Hartree-Fock gives RuSi4P4 in P1 a calculated smallest direct gap of 8.479 eV. B3LYP predicts that ZnK2GeCl6 in R3 (ε_biax = -1.5% in the (10-10) plane) (remark: without LO-TO splitting) has a highest zone-center phonon frequency of 334 cm⁻¹.